crystal; system; functional; remark; result
clean GaAs(111)B-2×2; neutral Sn atom on Ga's site, 1.66 nm² cell; rev-vdW-DF2//r2SCAN+rVV10; r2SCAN+rVV10 missed its lab check; "segregation energy from the sixth atomic layer to the second atomic layer (negative if favourable) -0.23 eV; segregation energy from the sixth atomic layer to the fourth atomic layer (negative if favourable) -0.07 eV"
Ge(110):Cl; neutral S atom on Ge's site, 1.36 nm² supercell; RPBE//r2SCAN+rVV10; "r2SCAN+rVV10 missed its lab check; includes a rearrangement of the surface; includes the strain of a crowded layer"; "segregation energy from the sixth atomic layer to the second atomic layer (negative if favourable) -1.34 eV; segregation energy from the sixth atomic layer to the fourth atomic layer (negative if favourable) -0.25 eV"
AlN(000-1) covered with H; neutral Y atom on Al's site, one top atom in four left bare, the rest capped with H, 1.00 nm² cell; RPBE//r2SCAN+rVV10; r2SCAN+rVV10 missed its lab check; segregation energy from the sixth atomic layer to the second atomic layer (negative if favourable) -0.31 eV
clean InAs(111)B-2×2; neutral Ga atom on In's site, 1.92 nm² cell; rev-vdW-DF2//r2SCAN+rVV10; r2SCAN+rVV10 missed its lab check; "segregation energy from the sixth atomic layer to the second atomic layer (negative if favourable) -0.12 eV; segregation energy from the sixth atomic layer to the fourth atomic layer (negative if favourable) 0.08 eV"
Ge(110):H; neutral Te atom on Ge's site, 1.36 nm² supercell; HSE06-D3(BJ)//r2SCAN+rVV10; "r2SCAN+rVV10 missed its lab check; includes a rearrangement of the surface"; segregation energy from the sixth atomic layer to the second atomic layer (negative if favourable) -1.06 eV
GaN(10-10) surface without adsorbates; neutral Sb atom on N's site, 1.32 nm² supercell; r2SCAN+rVV10; "this method missed its lab check; includes a rearrangement of the surface"; "segregation energy from the sixth atomic layer to the second atomic layer (negative if favourable) -3.65 eV; segregation energy from the sixth atomic layer to the third atomic layer (negative if favourable) -0.65 eV"